First-principles data

Calculations on KPH2S4 in I222 with r²SCAN yield an electron effective mass along the b axis of 0.66 m_e, an effective mass of electrons along the crystallographic c axis of 0.71 m_e and an effective mass of electrons along the crystallographic a axis of 2.6 m_e.

With r2SCAN+U, we obtain for Ba2HfVO6 in I4/mmm a K_0 of 170 GPa.

Calculations on the 99Ru Mössbauer spectrum of Mn2RuSe4 in C2/m with r²SCAN yield a Ru Mössbauer isomer shift with respect to ruthenium metal of -0.64 mm/s, a ruthenium nuclear quadrupole coupling e²Qq of -0.27 mm/s, a Ru-site V_zz of -3.48 ×10²¹ V/m² and an EFG asymmetry parameter η at the Ru site of 0.14.

With r²SCAN, we obtain for CuAu2 in I4/mmm a L* value of 82, a CIELAB red-green coordinate a* of 3, a CIE b* of 11 and a chroma C* of 11.

Calculations on ZrMnNi4 in F-43m with r²SCAN yield a shortest Ni–Ni bond length of 2.37 Å, a shortest Mn–Ni bond length of 2.79 Å and a shortest Zr–Ni bond length of 2.80 Å.

Calculations on Na2CdTiF8 in Cmmm with r²SCAN yield an effective mass of electrons along the crystallographic c axis of 13 m_e.

Calculations on Mg8Ag2Ga in Immm with r²SCAN yield an Ag-site V_zz of 1.57 ×10²¹ V/m², an EFG asymmetry parameter η at the Ag site of 0.51, a Ga-site V_zz of -3.92 ×10²¹ V/m², an EFG asymmetry parameter η at the Ga site of 0.45, a magnitude of the Ga quadrupole coupling constant of 16.2 MHz and a highest ν_NQR(Ga) of 8.38 MHz.

With r²SCAN, we obtain for SrCuAgAs2 in P4/nmm a (ρλ)_max (worst transport axis) of 150 ×10⁻¹⁶ Ω m².

Calculations on K3SnSe3 in P21/c with r2SCAN+rVV10 yield a K_0 of 20 GPa.

With r²SCAN, we obtain for Li4CuWO6 in C2 a total magnetic moment per atom of 0.00 μB/atom.

Calculations on NbRhIrPt in Pmmm with r²SCAN yield an E_form of -0.64 eV/atom.

With r²SCAN, we obtain for PaCoAl in P-62m an interband contribution to ε_2 at 3 eV of 21 and an interband contribution to ε_2 at 5 eV of 10.